Crystal	Space group	Case	Functional	Remark	Result
am-SiO₂ with a surface OH concentration of 4.1 per nm²	-	Cl atom (in AlCl2; bonded to Al) of the adsorbed product of the step O-H* + AlCl3 → O-AlCl2* + HCl, adsorbed at an areal density of 0.69/nm²	PBEsol ΔSCF on r2SCAN+rVV10 geometries	not checked against measurements; one small patch, and a learned potential made the glass; the surface is metastable, as it has a lower form; the product may have lower forms	Cl 2p3/2 binding energy minus that of Cl bonded to Al in gaseous AlCl₃ -1.73 eV
Ce-doped ZrO₂ in the polar Pca2₁ phase, 12.5% of cation sites, with the dopants aggregated on neighbouring sites	-	stress-free Zr₂₈Ce₄O₆₄ supercell, uniform polarization switching with interchange of the polar and nonpolar layers	GGA-PBEsol	the same calculation in r2SCAN+rVV10 missed its lab check; real films switch at far lower fields	intrinsic coercive field for forward switching, from the steepest slope of the energy path 6.4 MV/cm; E_c,int from the path's maximum slope, backward direction 4.1 MV/cm
bare amorphous Al2O3	-	Cl atom (bonded to Al, and to Al of the surface) of intact adsorbed AlMe2Cl, coverage 0.90 per nm²	r2SCAN ΔSCF on r2SCAN+rVV10 geometries	not checked against measurements; one small patch, and a learned potential made the glass; at best metastable, as a reacted form is lower	core-level Cl 2p3/2 binding-energy shift (relative to Cl bonded to Al in gaseous AlMe2Cl) 0.10 eV; initial-state part of the Cl 2p3/2 shift (relative to Cl bonded to Al in gaseous AlMe2Cl) 1.01 eV; final-state (screening) part of the Cl 2p3/2 shift (relative to Cl bonded to Al in gaseous AlMe2Cl) -0.91 eV
c-[C(CH(CH₃)₂)CH(O)CHC(CH₂)CHCH]* → c-[C(C(CH₃)₂)CH(O)CHC(CH₂)CHCH]* + H* on Ru(0001)	-	-	harmonic transition-state theory on r2SCAN+rVV10//rev-vdW-DF2	the same calculation in rev-vdW-DF2 missed its lab check on barriers	log10 of the rate constant of the forward reaction in s⁻¹ at 200 °C 6.1; log10 of the rate constant of the forward reaction in s⁻¹ at 300 °C 7.3; log10 of the rate constant of the forward reaction in s⁻¹ at 400 °C 8.2; common logarithm of the rate constant of the back reaction in s⁻¹ per site, at 300 °C and unit coverages 5.8
O at the asymmetric 35.4° grain boundary (1 -4 1)/(-11 -4 5) (Σ27) in fcc Cu	-	lowest-energy decoration found, 2.46 solute atoms per nm²	r2SCAN + Landauer transport	this method missed its lab check on pure metals' clean boundaries; the solute changed the boundary's structure	additional specific resistance due to the solute 0.326 fΩ m²; resistance-area product 0.493 fΩ m²; average electron reflection coefficient 35.8 %; Landauer–Büttiker conductance per unit area 0.7258 ×10¹⁵ S/m²
a-Al₂O₃/a-InGaZnO₄ stack	-	O atom (bonded to 1 Al at 1.72 Å, 1 Zn at 1.87 Å and 1 In at 2.08 Å; 3.1 Å from the defect's centre; 2.0 Å into the amorphous InGaZnO4 from the interface) at an O vacancy with added 2 F (charge 0; 0.5 Å into the amorphous Al2O3 from the interface) in a stack	r2SCAN ΔSCF on HSE06 geometries	atoms' shifts narrowly missed their lab check; one small model of the interface; includes a wider rearrangement of the stack; atoms move off their sites	change in the same atom's O 1s binding energy on introducing the defect 1.02 eV
an adlayer of NO on Rh(211)	-	1.07 nm² cell	rev-vdW-DF2	-	average adsorption energy per adsorbate at a coverage of 0.9 nm⁻² (negative if bound) -2.89 eV; average adsorption energy per adsorbate at a coverage of 3.7 nm⁻² (negative if bound) -2.84 eV; average adsorption energy per adsorbate at a coverage of 5.6 nm⁻² (negative if bound) -2.76 eV; average adsorption energy per adsorbate at a coverage of 7.5 nm⁻² (negative if bound) -2.69 eV; average adsorption energy per adsorbate at a coverage of 9.4 nm⁻² (negative if bound) -2.59 eV; average adsorption energy per adsorbate at a coverage of 11.2 nm⁻² (negative if bound) -2.50 eV
rocksalt-structured ZnO	-	stress-free, space group Fm-3m, pseudocubic axes a ≤ b ≤ c	PBEsol on r2SCAN+rVV10 geometries	this method missed its lab check	ε_∞ along a 5.37; high-frequency dielectric constant along b 5.37; clamped-ion dielectric constant in the c direction 5.37
2,2,6,6-tetramethyl-3,5-heptanedione (enol) adsorbed on Si(100)-(2×1), with one OH and one H on each dimer, and every OH on the same side of the row	-	non-dissociative adsorption, θ = 0.42 nm⁻²	r2SCAN+rVV10	-	shortest H···O hydrogen-bond distance (surface O-H donor) 1.67 Å; largest Δr(C–O) upon adsorption 0.014 Å; largest change in d(C–C) from the free to the adsorbed molecule -0.012 Å; largest Δr(O–H) upon adsorption -0.010 Å
amorphous Si₃N₄ with surface densities of 4.3 NH₂ and 4.3 NH per nm²	-	reaction N-H* + PCl3 → N-PCl2* + HCl, supercell area 1.16 nm², p_gas = 10 Pa	transition-state theory on optB88-vdW//r2SCAN+rVV10	r2SCAN+rVV10 missed its lab check on sticking probabilities; its edge-sharing tetrahedra may be unusually reactive; one patch of a glass that a learned potential made; the adsorbed molecule has a nearly broken bond; the slab has a lower form	Arrhenius E_a of the reaction from the adsorbed state at 250 °C 0.31 eV; log10 of the forward rate constant from the adsorbed state (s⁻¹) at 250 °C 9.4
a-InGaZnO₄ at a low density of 5.53 g/cm³	-	O atom (bonded to 2 In, 1 Ga and 1 Zn at 1.92 to 2.18 Å), pristine structure from quench run 2	r²SCAN	such values missed their lab check; a learned potential made the glass	¹⁷O QCC (C_Q) -2.43 MHz; EFG tensor asymmetry 0.67
gaseous TiClBr3	-	name: tribromochlorotitanium	PBE0-D3(BJ)//ωB97X-D3(BJ)	not checked against measurements	first adiabatic ionization energy 10.24 eV; E(neutral) − E(anion) with both at the neutral equilibrium geometry 2.45 eV; adiabatic electron affinity (AEA) 2.94 eV; VDE of the anion 3.28 eV
the gas-phase dissociative ionization e⁻ + Ti(SiCl3)Cl3 → TiCl3⁺ + SiCl3 + 2 e⁻	-	-	PBE0-D3(BJ)//ωB97X-D3(BJ)	not checked against measurements	0 K thermochemical threshold energy 10.66 eV
a-In–Ga–Zn–O with cation ratio In:Ga:Zn = 2:1:2	-	O atom (bonded to 2 In and 2 Zn; 3.55 Å from the defect) at an O vacancy holding one H (charge +1; as H on metal; the missing O was bonded to 3 In and 1 Ga; nearest metals Ga at 1.8 Å, In at 2.4 Å, In at 2.5 Å, In at 2.5 Å and Ga at 3.6 Å)	LAK on r2SCAN geometries	such values missed their lab check; a learned potential made the glass	¹⁷O QCC (C_Q) 1.89 MHz
reaction [Ni(H₂O)₆]²⁺ + C₂H₃O₂⁻ ⇌ [Ni(C₂H₃O₂)(H₂O)₅]⁺ + H₂O in aqueous solution	-	ligand, in any protonation state: acetate	ωB97M-V/SMD//B3LYP-D4 with 12 explicit outer waters	this method missed its lab check; the method's mean absolute error on like measurements is 1.8 log units	log10 of the association constant at 25 °C 4.0; standard reaction free energy ΔG° at 25 °C -22.6 kJ mol⁻¹
reaction Ru(Me-amd)2(CO)2(g) + SiH3CH3(g) → RuSi(s) + 2 CH3NCCH2(g) + 2 HCN(g) + 2 CO(g) + 4 H2(g) + CH4(g)	-	Me-amd: N,N'-dimethylacetamidinate	CCSD(T) with measured sublimation enthalpies and rev-vdW-DF2's formation energy of the solid	-	heat of reaction at 298 K (ΔH) 5.41 eV
sphalerite-structure Al₀.₇₅Sc₀.₂₅N substituted with oxygen on 6.25% of the anion sites and compensating metal vacancies on 2.08% of the cation sites	-	unstressed, disorder represented by a single Al₃₅Sc₁₂N₄₅O₃ quasirandom cell	HSE06 on r2SCAN+rVV10 geometries	this method missed its lab check	computed band gap (counting any defect levels) 3.16 eV
sinoite (Si₂ON₂)	-	H on the O site	HSE	this charge state isn't settled	nearest-neighbor H-Si distance (charge state -2) 1.57 Å; H off-site displacement, q = -2 1.51 Å
bare monoclinic HfO2(-111)	-	Cl atom (bonded to B, and to Hf of the surface; one of 2 alike) of intact adsorbed BCl3, coverage 0.76 per nm²	HSE06 ΔSCF on r2SCAN+rVV10 geometries	not checked against measurements	Cl 2p3/2 binding energy minus that of Cl bonded to B in gaseous BCl₃ -2.70 eV
amorphous Ga-Zn oxide (Ga:Zn = 5:1)	-	metal with a share of the trapped electrons at an O vacancy holding one H (charge -1; with two electrons trapped on metals)	LAK ΔSCF on r2SCAN geometries	not checked against measurements; a learned potential made the glass; without the cell's charged background, about 0.2 eV higher per unit of positive charge; most sites are probably less stable than at charge +1	average Ga 2p chemical shift at 12 gallium sites from the mean gallium binding energy in the defect-free film -0.65 eV; minimum Ga 2p core-level binding-energy shift over 12 Ga sites (relative to the Ga mean in the defect-free film) -0.93 eV; XPS binding-energy shift of Ga 2p from the gallium average in the defect-free film (highest value among 12 sites where the probed atom is Ga) -0.34 eV; average Ga 2p chemical shift for gallium bonded to 3 O (6 sites, relative to the mean gallium binding energy in the defect-free film) -0.67 eV; Ga 2p core-level shift (CLS) from the mean Ga 2p binding energy of the defect-free film, averaged over the 4 sites with 3 O and 1 H nearest neighbours -0.55 eV
C₂H₆ adsorbed on Si-terminated TiSi₂(111) (Strukturbericht C54)	-	-	r2SCAN+rVV10//rev-vdW-DF2	the same calculation in rev-vdW-DF2 missed its lab check on binding energies	ΔG of adsorption at 200 °C and a pressure of 10 Pa, harmonic adsorbate model 0.73 eV; ΔG of adsorption at 300 °C and a pressure of 10 Pa, harmonic adsorbate model 0.91 eV; ΔG of adsorption at 400 °C and a pressure of 10 Pa, harmonic adsorbate model 1.09 eV
HCl adsorbed at the bare (100) facet of ZrN	-	coverage 0.73 per nm², reacted: split into Cl (on Zr) and H (on Zr), 1 Cl-H bond opened	r2SCAN+rVV10	the program warned about an electronic state	ΔE_c,nl on adsorption (nonlocal dispersion term) -0.09 eV
F⁻ binding to [Al(H₂O)₆]³⁺ in water to give [AlF(H₂O)₅]²⁺ and H₂O	-	-	ωB97M-V/SMD//B3LYP-D4 with no outer waters	this method missed its lab check; the method's mean absolute error on like measurements is 8.1 log units	log10 of the association constant at 25 °C 25.7; standard reaction free energy ΔG° at 25 °C -146.8 kJ mol⁻¹
SiOCN glass (H atomic fraction 11%, model stoichiometry Si₄₀O₄₀N₁₈C₁₀H₁₄)	-	one NH3 molecule	rev-vdW-DF2 on r2SCAN+rVV10 geometries	not checked against measurements; the glass is a bond-switching model	median percolation barrier for permeation through 5 glass cells, each measured from the free gas 0.53 eV; diffusion energy barrier ΔE_diff (top of the easiest pathway through the glass, with the lowest-energy site as zero), median value for 5 cells 1.25 eV
the reaction Co(CH2CHCH)* → Co* + CH2CHCH* on Co/Si-terminated CoSi(100)	-	-	RPBE//rev-vdW-DF2	-	forward activation barrier from the adsorbed reactant 1.40 eV
Al(Me-amd)(C2H5)2 adsorbed on Al/Ir-terminated IrAl(110)	-	Me-amd: N,N'-dimethylacetamidinate	r2SCAN+rVV10//rev-vdW-DF2	the same calculation in rev-vdW-DF2 missed its lab check on binding energies	ΔG of adsorption at 200 °C and a pressure of 10 Pa, harmonic adsorbate model -0.65 eV; ΔG of adsorption at 300 °C and a pressure of 10 Pa, harmonic adsorbate model -0.28 eV; ΔG of adsorption at 400 °C and a pressure of 10 Pa, harmonic adsorbate model 0.08 eV
zinc-blende SiC (3C, F-43m) with 3.7% In substitution on the C sublattice (1.8×10²¹ dopants/cm³)	-	neutral dopants arranged periodically, fixed undoped r2SCAN cell, without spin-orbit interaction	HSE06 on r2SCAN geometries	not checked against measurements	computed mean energy of the lowest majority-spin In p level in the gap (above the valence band edge) 0.950 eV; computed bottom of the lowest majority-spin In p level in the gap (above the valence band edge) 0.910 eV; computed top of the lowest majority-spin In p level in the gap (above the valence band edge) 0.980 eV; filling of the lowest majority-spin In p level in the gap 100 %; share on In of the lowest majority-spin In p level in the gap 37 %
gas-phase reaction Mo(cyclo[CH2CHCHCHCHCHCH])(CO)2 + HOSiH2OSiH2OH → MoH(cyclo[CH2CHCHCHCHCHCH])(OSiH2OSiH2OH)(CO)2	-	second reactant: a molecular model of a pair of neighbouring silanols; surface modeled: silica	transition-state theory with Eckart tunneling on ωB97M-V//ωB97X-D3(BJ)	not checked against measurements; a proton relay through the neighboring OH wasn't searched, and can be far lower; overstated, as the saddle lies below the reactants	log10 of the fraction of collisions leading to reaction at 100 °C (high-pressure limit) -6.3; log10 of the fraction of collisions leading to reaction at 200 °C (high-pressure limit) -6.5; log10 of the fraction of collisions leading to reaction at 300 °C (high-pressure limit) -6.7; log10 of the fraction of collisions leading to reaction at 400 °C (high-pressure limit) -6.8
gaseous ZrEtCl2	-	name: dichloro(ethyl)zirconium	binary-encounter-Bethe (BEB) theory on Hartree-Fock orbitals with an ωB97M-V threshold	not checked against measurements; Hartree-Fock's electronic state may differ from DFT's	Maxwellian electron-impact ionization rate coefficient at T_e = 2 eV 7.2e-16 m³/s; Maxwellian electron-impact ionization rate coefficient at T_e = 3 eV 4.4e-15 m³/s; Maxwellian electron-impact ionization rate coefficient at T_e = 5 eV 2.5e-14 m³/s; Maxwellian electron-impact ionization rate coefficient at T_e = 10 eV 1.2e-13 m³/s
tetragonal CuAl₂	I4/mcm	C_i-N_i defect pair, θ-phase supercell with 96 lattice sites, C–N distance 3.47 Å, 1 shared host neighbour, 5 Al around C and 4 around N	r²SCAN	not checked against measurements	binding energy E_b (positive values indicate an attractive interaction) 0.275 eV
amorphous indium-zinc oxide (1:1 In:Zn)	-	In atom (with a share of the trapped electrons; neighbours O at 2.13, 2.18, 2.18 and 2.45 Å; nearest metal In at 2.80 Å; 5.24 Å from the defect) at interstitial H (charge -1; as a hydroxyl; nearest metals In at 2.6 Å, In at 2.6 Å, Zn at 2.7 Å, In at 2.7 Å and Zn at 2.7 Å)	HSE06 ΔSCF on r2SCAN geometries	not checked against measurements; a learned potential made the glass; the structure isn't a minimum in HSE06; it may ionize in a larger cell; metals trap two of the electrons, and in HSE06 such forms are almost never as stable as charge +1; includes a lasting rearrangement of the glass; without the cell's charged background, about 0.2 eV higher per unit of positive charge	In 3d chemical shift in binding energy, referenced to the average of all In sites in the defect-free film -0.60 eV
bare W(110)	-	reaction [C5H14NSi]* + MoCp2H2 → H* + [C5H14NSi]MoH(C5H5)2* (MoCp2H2 = bis(cyclopentadienyl)dihydridomolybdenum) at a full inhibitor layer of (dimethylamino)trimethylsilane (bound by SiMe3(NMe2) → SiC5H14N* + ½ H2; 2.0 per nm²), 1.48 nm² cell	rev-vdW-DF2//r2SCAN+rVV10	not checked against measurements; a structure isn't fully relaxed; from a constrained structure, not a true saddle	E_TS relative to the separated reactants 3.70 eV; E_TS − E_IS, with the adsorbed state as initial state (IS) 4.27 eV